osmium(0001)–tetragonal zirconia-structured zirconia(101) interface / r2SCAN+rVV10 (remark: this method failed a lab check: a work of adhesion's change between two substrates) / interfacial work of separation: 1.54 J m⁻² / interfacial work of adhesion (bounded above by 2γ of the metal): 1.54 J m⁻² / Young–Dupré contact angle: 125 °
tetragonal tin dioxide (100) on top of monoclinic arsenic telluride (001) / r2SCAN+rVV10 / interfacial work of separation: 0.318 J m⁻² / shortest nearest-neighbor distance across the interface: 2.89 angstrom / interface dipole Δ: 1.23 eV
orthorhombic lead zirconate (001) on top of orthorhombic strontium zirconate (010) / r2SCAN+rVV10 / interfacial work of separation: 2.78 J m⁻² / shortest nearest-neighbor distance across the interface: 2.07 angstrom / interface dipole Δ: 1.68 eV
C15 YPt2(100) on top of fcc copper(100) / r2SCAN+rVV10 / interfacial work of separation: 2.94 J m⁻² / shortest nearest-neighbor distance across the interface: 2.51 angstrom / Φ(YPt2) − Φ(Cu): -0.120 eV
MAX-phase Ti2AlN(0001) on top of tetragonal barium hydride iodide (001) / r2SCAN+rVV10 (remark: this method failed a lab check: work of separation) / interfacial work of separation: 0.943 J m⁻²
orthorhombic cesium peroxide (011) on top of tetragonal copper gallium sulfide (101) / r2SCAN+rVV10 / interfacial work of separation: 0.468 J m⁻² / shortest nearest-neighbor distance across the interface: 1.92 angstrom / interface dipole Δ: -2.03 eV
tetragonal tin(100) on top of cubic ScPt(110) / r2SCAN+rVV10 / interfacial work of separation: 1.81 J m⁻² / shortest nearest-neighbor distance across the interface: 2.69 angstrom / Φ(Sn) − Φ(ScPt): 0.467 eV
CaFe2O4-type strontium yttrium oxide (100) on top of trigonal Li2CeN2(0001) / r2SCAN+rVV10 / interfacial work of separation: 1.39 J m⁻² / shortest nearest-neighbor distance across the interface: 1.80 angstrom / interface dipole Δ: -0.424 eV
body-centered tetragonal indium(001) on top of orthorhombic V3B4(001), lattice match 2 / r2SCAN+rVV10 / interfacial work of separation: 3.25 J m⁻² / shortest nearest-neighbor distance across the interface: 2.67 angstrom / Φ(In) − Φ(V3B4): 0.0350 eV
orthorhombic yttrium monosilicide (001) on top of tetragonal AlInP2(112) [zincblende (110)] / r2SCAN+rVV10 (remark: this method failed a lab check: work of separation) / interfacial work of separation: 1.24 J m⁻²
cation-ordered rock-salt lithium orthoniobate (110) on top of cubic gallium arsenide (110) / r2SCAN+rVV10 / interfacial work of separation: 0.570 J m⁻² / shortest nearest-neighbor distance across the interface: 2.01 angstrom / interface dipole Δ: -1.46 eV
cubic TiIr3(100) on top of cubic vanadium nitride (100) / r2SCAN+rVV10 / interfacial work of separation: 3.34 J m⁻² / shortest nearest-neighbor distance across the interface: 2.07 angstrom / Φ(TiIr3) − Φ(VN): 1.30 eV
Fm-3m Al(111) on P63/mmc V2AlC(0001) / r2SCAN+rVV10 / interfacial work of separation: 4.85 J m⁻² / shortest nearest-neighbor distance across the interface: 2.70 angstrom / Φ(Al) − Φ(V2AlC): -0.694 eV
hexagonal PtSn(10-10) on top of fluorite calcium fluoride (111) / r2SCAN+rVV10 (remark: this method failed a lab check: work of separation) / interfacial work of separation: 0.279 J m⁻²
fcc gold(100) on top of tetragonal neodymium oxytelluride (103), lattice match 3 / r2SCAN+rVV10 (remark: this method failed a lab check: work of separation) / interfacial work of separation: 1.22 J m⁻²
monoclinic hafnium oxide (10-1) on top of orthorhombic ScAlN2(010) [wurtzite (10-10)], lattice match 2 / r2SCAN+rVV10 / interfacial work of separation: 2.87 J m⁻² / shortest nearest-neighbor distance across the interface: 2.14 angstrom / interface dipole Δ: 1.54 eV